formula	space group	system	experimental value	theory	remark	result
free pair of neutral yttrium and lanthanum atoms	-	lowest state found, impact parameter b = 0, vs. E_cm	-	scalar-relativistic PBE0	not checked against measurements	distance of closest approach (at 1 eV) 2.098 Å; distance of closest approach (at 3 eV) 1.997 Å; distance of closest approach (at 10 eV) 1.800 Å; distance of closest approach (at 30 eV) 1.551 Å; distance of closest approach (at 100 eV) 1.250 Å; distance of closest approach (at 300 eV) 0.970 Å
baddeleyite-type hafnia	-	H–Ti complex (H(i)–Ti(Hf)), lowest-energy configuration for each charge state	-	DD-r2SCAN	not checked against measurements	lowest principal value of the elastic dipole (positive if it expands the crystal) (charge +1, Fermi level at the valence band top) -9.8 eV; middle principal value of the elastic dipole (positive if it expands the crystal) (charge +1, Fermi level at the valence band top) -2.7 eV; highest principal value of the elastic dipole (positive if it expands the crystal) (charge +1, Fermi level at the valence band top) -2.5 eV
polar orthorhombic (Pca21) Hf0.5Zr0.5O2 with Gd on 6.25% of the cation sites and compensating vacancies on 1.56% of the O sites	-	(111) film at -1% biaxial strain, one quasi-random Hf15Zr15Gd2O63 cell, uniform polarization reversal with the polar and spacer layers swapping roles	-	r2SCAN+rVV10	this method missed its lab check; real films switch at far lower fields	intrinsic coercive field from the path's steepest slope (forward) 10.3 MV/cm; intrinsic coercive field from the path's steepest slope (backward) 7.8 MV/cm
a free-standing (001) film of 4 cation layers cut from anatase (I41/amd) TiO2	-	bare	-	PBEsol on r2SCAN+rVV10 geometries	not checked against measurements	surface energy (mean of both faces) 1.10 J/m2; magnitude of the difference between its faces' vacuum levels 0.00 eV
single Mn atom on free-standing graphene with a 3-atom vacancy cluster (trivacancy)	-	-	-	r2SCAN+rVV10	this method missed its lab check	binding energy (at its deepest site, against the free atom, positive if bound) 5.80 eV; energy relative to bulk Mn (at its deepest site) -2.35 eV; energy relative to an adatom on the pristine sheet (at its deepest site) -5.39 eV
gaseous LaCl2(NCO)⁺	-	doublet, cation of: dichloro(isocyanato)lanthanum	-	ωB97X-D3(BJ)	-	Hirshfeld charge on the La atom 1.25 e; least positive Hirshfeld charge on one Cl atom -0.21 e; most positive Hirshfeld charge on one Cl atom -0.09 e; Hirshfeld charge on the isocyanato ligand 0.04 e; Hirshfeld spin population on the La atom 0.00; lowest Hirshfeld spin population on one Cl atom 0.00
oxygen vacancy (V_O) in amorphous indium gallium zinc oxide with In:Ga:Zn = 1:1:2	-	162-atom model no. 4, E_F = E_CBM, chemical potential from ½O2	-	DD-PBE0	a learned potential made the glass; not checked against measurements	formation energy at the most stable site (charge +2) 3.40 eV; formation energy at the most stable site (charge 0) 2.36 eV
(223) cubic metallic lead surface	Fm-3m, no. 225	non-reconstructed, misoriented from the (111) plane	Pb (Fm-3m): work function = 4.1 eV (approximate value, photoelectric)	LDA on rescaled PBEsol geometries	not checked against measurements	work function 4.06 eV
N loss from TaNF* to give TaF* and N* on N-terminated ε-TaN(10-11)	-	-	-	rev-vdW-DF2	this method puts whole depositions too far uphill	reaction energy (each species adsorbed separately) 0.96 eV
cubic BAs	F-43m	vacancy of B next to interstitial H, in its lowest form at each charge	-	HSEsol	not checked against measurements	transition level above valence band (0/-1) 0.59 eV; pressure coefficient of the transition level's height above the valence band (0/-1) -14 meV/GPa; pressure coefficient of the transition level's depth below the conduction band (0/-1) 8 meV/GPa
prereaction complex for SiCl3(CH2CH2CH3)(g) + Si(OSiH3)3(g) → SiCl2(CH2CH2CH3)(g) + SiCl(OSiH3)3(g)	-	doublet; second reactant: a molecular model of an E′ centre, which is a threefold Si with an unpaired electron; surface modeled: silica	-	PW6B95-D3(BJ)//ωB97X-D3(BJ)	not checked against measurements	enthalpy at 298 K relative to the separated reactants -31.7 kJ/mol
cubic diamond (carbon)	-	F substitutional (F(C)), lowest-energy configuration for each charge state	-	DFT-HSE06	-	relaxation volume (charge -1, Fermi level at the valence band top) 7.2 Å³; relaxation volume (charge -1, Fermi level at the conduction band bottom) 6.3 Å³; slope of the formation energy with tensile biaxial strain in the (001) plane (charge -1, Fermi level at the valence band top) -372 meV/%; slope of the formation energy with tensile strain under uniaxial stress along [110] (charge -1, Fermi level at the valence band top, minimum over orientations) -237 meV/%; slope of the formation energy with tensile strain under uniaxial stress along [110] (charge -1, Fermi level at the valence band top, maximum over orientations) -131 meV/%